Computed values

1. C_O-H complex near the a-SiO2/a-InGaZnO4 interface, within non-crystalline InGaZnO4, 2.2 Å from interface no. 2: r²SCAN (remark: one site in one model; a metastable level in HSE06; the glass itself may hold the carrier; the same calculation in HSE06 missed its lab check) (0/-1) charge transition level above the a-InGaZnO4 VBM 1.49 eV
2. N_O-F complex near the a-Al2O3/a-InGaZnO4 interface, within non-crystalline InGaZnO4, 0.2 Å from interface no. 1: r²SCAN (remark: one site in one model; a metastable level in HSE06; the glass itself may hold the carrier; includes a wider rearrangement of the stack; its depth differs with its charge; the same calculation in HSE06 missed its lab check) (+2/+1) charge transition level above the a-InGaZnO4 VBM 1.35 eV
3. interstitial O near the a-HfO2/a-InGaZnO4 interface, 1.1 Å into the amorphous HfO2 from interface 2, bonded to 1 Hf + 1 O + 1 Zn at charge +2, bonded to 3 Hf at charge -2: HISS (remark: one site in one model; its depth differs with its charge; the same calculation in HSE06 missed its lab check) (+2/0) charge transition level above the a-InGaZnO4 VBM 1.64 eV